[HSE06 ΔSCF on r2SCAN+rVV10 geometries] silicon (100) surface in the 2×1 reconstruction with one hydrogen atom bonded to each dimer atom, N atom (in C10H24MoN3; bonded to 2 C and Mo) of the adsorbed product of the step Si-H* + Mo(NtBu)2(NMe2)2 → Si-Mo(NtBu)2(NMe2)* + HNMe2, surface coverage 0.85 nm⁻² (remark: its lab check passed, but had no case like this; the product may have lower forms): EB(N 1s) (adsorbate-free surface E_vac = 0, calibrated to one experimental line) = 403.23 eV
[scalar-relativistic ωB97M-V] pair of neutral Mg and P atoms in vacuum, unrestricted formalism, lowest electronic state obtained (remark: unlike r2SCAN's): Nα − Nβ at R = 0.15 Å = 1
[r2SCAN+rVV10] vacant O site at the 180° domain wall lying in the (010) plane of the polar o-phase (Pca2₁) of HfO2, Pbca-like wall, tetragonal mode reversed, polar layers in registry, charge state +1, defect at (0.25, 0.25, 0.25) in the nonpolar parent cell, 4-fold coordinated O site, one defect per 53 Å² of wall, wall motion with O passing through the cation plane (remark: not checked against measurements): intrinsic domain-wall motion barrier (no defect) for the same wall area = 0.826 eV
[HISS] N on O's site in amorphous In-Ga oxide (In:Ga = 1:5), at an O site originally bonded to Ga at 1.84 Å, Ga at 1.90 Å, Ga at 1.98 Å (remark: a learned potential made the glass; not checked against measurements, and a related check on crystals missed; one site in one model; includes a lasting rearrangement of the glass): reaction energy Er for occupying the vacant O site from ½N2 (charge state going from 0 to -1, electron chemical potential at the CBM, negative if downhill) = -0.99 eV, reaction energy Er for occupying the vacant O site from ½N2 (charge state going from +2 to -1, electron chemical potential at the CBM, negative if downhill) = -1.96 eV
[r²SCAN] alpha-Al2O3 (R-3c), interstitial Rh, net spin 2 μB at charge +1 and 1 μB at charge 0 (remark: from an extrapolated curve; such barriers missed their lab check, and real ones can be far lower): classical electron capture barrier at charge +1 from the configuration coordinate diagram = 0.04 eV, classical thermal barrier for hole capture from the 1D configuration-coordinate model, starting charge state 0 = 1.52 eV
[r2SCAN-D4//ωB97X-D3(BJ)] the gas-phase dissociative electron attachment e⁻ + GaCl(AsH3) → GaCl⁻ + AsH3 (remark: not checked against measurements): thermodynamic energy threshold E_thr at 0 K = -0.21 eV
[optB88-vdW//rev-vdW-DF2] atomic oxygen adsorbed on molybdenum (110) with chlorine preadsorbed at 5.3 atoms/nm², surface cell area 1.12 nm² (remark: the same calculation in rev-vdW-DF2 missed its lab check on clean surfaces): formation energy w.r.t. H2O(g) + H2(g) = -1.52 eV, ΔE_ads relative to the clean surface (positive = weaker adsorption) = 0.39 eV
[r²SCAN] amorphous 2:2:1 indium-gallium-zinc oxide, In atom (bonded to 5 O at 2.06 to 2.20 Å) (the higher in coupling of 2 such), defect-free, melt-quenched sample 5 (remark: such values missed their lab check, which had only other elements; a learned potential made the glass): ¹¹⁵In quadrupolar coupling constant C_Q = 164 MHz, quadrupolar asymmetry = 0.68